Calculated properties

compound, case, functional, remark, harmonic vibrational frequency [1/cm]
H-passivated Si(001)-2×1, "band of the rock of SiH2 bonded to two Si (mixed with the rock of GeH2 bonded to two Si; one mode per cell) at the reacting site before the step H* + H* → H2(g) (with one atom from each of two neighbouring top atoms that aren't dimerised (SiH-H and GeH-H); each site atom also has an outer H), 2.4 nm² cell", rev-vdW-DF2, "less sure, as it couples to atoms that were held", 400
α-cristobalite SiO2(101) with 4.9 single silanols per nm², "band of the rock of CH3 bonded to N (mixed with the antisymmetric deformation of CH3 bonded to N; the highest in wavenumber of 3 such; one mode per cell) at the reacting site after the step O-H* + Mo(NtBu)2(NMe2)2 → O-Mo(NtBu)2(NMe2)* + HNMe2, 1.6 nm² cell", DFT (PBEsol), such values missed their lab check in r2SCAN+rVV10; the product may have lower forms, 1230